VSSe, sheet, -1% biaxial strain in its plane by PBE -> mean distance to the nearest neighbour 2.406 Å, height between the outermost atoms 3.111 Å, shortest distance from V to its first shell of neighbours 2.357 Å, longest distance from V to its first shell of neighbours 2.504 Å
Pt$_{2}$CuAl (No. 123) by PET-MAD-S 1.6 (machine-learned potential) -> volume 13.9 Å³ per atom